First-principles data

## GaS [P63/mmc, No. 194], isostructural with β-GaS, [0001] tensile strain under uniaxial stress conditions
r²SCAN+rVV10 results
remark: the structure may change to another form before the highest stress
stored elastic energy at 10% elongation: 12.3 meV per atom
stored elastic energy at 12.5% elongation: 16.2 meV per atom

## AlN [P63mc, No. 186], ordered alloy formed by replacing 1 out of every 8 N atoms with O, wurtzite-type Al8N7O, charge-neutral Cm cell, (10-10)[-12-10] shear with the remaining stresses relaxed to zero
r²SCAN results
remark: the cell distorts with no load, and only one orientation of that was followed
elastic strain energy per atom at a shear strain of 1.4%: 0.7 meV per atom
elastic strain energy per atom at a shear strain of 3.5%: 4.4 meV per atom
elastic strain energy per atom at a shear strain of 7%: 17.5 meV per atom
elastic strain energy per atom at a shear strain of 10.5%: 39.0 meV per atom
elastic strain energy per atom at a shear strain of 14%: 67.8 meV per atom
elastic strain energy per atom at a shear strain of 17.5%: 102.6 meV per atom

## WC [P-6m2, No. 187], WC-type, (11-20)[0001] shear, other stress components relaxed
r²SCAN results
elastic strain energy per atom at a shear strain of 1.4%: 2.0 meV per atom
elastic strain energy per atom at a shear strain of 3.5%: 12.6 meV per atom
elastic strain energy per atom at a shear strain of 7%: 49.4 meV per atom
elastic strain energy per atom at a shear strain of 10.5%: 108.3 meV per atom
elastic strain energy per atom at a shear strain of 14%: 185.3 meV per atom
elastic strain energy per atom at a shear strain of 17.5%: 274.6 meV per atom

## Pd2Al3 [P-3m1, No. 164], D5₁₃ structure, (10-11)[-12-10] shear, all other stress components relaxed
r²SCAN results
remark: the indices depend on the axes' setting, which may be turned 180° about c from the usual one
elastic strain energy per atom at a shear strain of 21%: 148.9 meV per atom

## GaAs [F-43m, No. 216], ordered alloy formed by replacing 1 out of every 8 As atoms with Bi, charge-neutral Ga8As7Bi cell with F-43m symmetry, under [111] uniaxial tensile stress, remaining stresses zero
r²SCAN results
stored elastic energy at 1% elongation: 0.9 meV per atom
stored elastic energy at 2.5% elongation: 5.7 meV per atom
stored elastic energy at 5% elongation: 22.2 meV per atom
stored elastic energy at 7.5% elongation: 48.0 meV per atom
stored elastic energy at 10% elongation: 81.3 meV per atom
stored elastic energy at 12.5% elongation: 119.9 meV per atom

## Ru [Fm-3m], in shear on (110) along [1-10], other stresses relaxed
r²SCAN results
remark: past the first instability in r2SCAN
elastic strain energy per atom at a shear strain of 14%: 112.2 meV per atom
elastic strain energy per atom at a shear strain of 17.5%: 176.2 meV per atom
elastic strain energy per atom at a shear strain of 21%: 252.2 meV per atom
elastic strain energy per atom at a shear strain of 24.5%: 336.7 meV per atom
elastic strain energy per atom at a shear strain of 26.4%: 384.5 meV per atom
elastic strain energy per atom at a shear strain of 28%: 425.6 meV per atom

## ZrSi2 [Cmcm, No. 63], C49 (axes c < a < b), (010)-plane shear along [100], relaxed shear with all other stresses zero
r²SCAN results
elastic strain energy per atom at a shear strain of 18.6%: 178.7 meV per atom
elastic strain energy per atom at a shear strain of 19.2%: 190.1 meV per atom
elastic strain energy per atom at a shear strain of 19.7%: 196.3 meV per atom
elastic strain energy per atom at a shear strain of 20.1%: 202.8 meV per atom
elastic strain energy per atom at a shear strain of 21%: 215.1 meV per atom

## CoSi [P213, No. 198], B20 structure, shear strain on (001) in the [010] direction, with all other stresses relaxed
r²SCAN results
elastic strain energy per atom at a shear strain of 16.4%: 105.8 meV per atom
elastic strain energy per atom at a shear strain of 17.5%: 117.7 meV per atom
elastic strain energy per atom at a shear strain of 21%: 152.5 meV per atom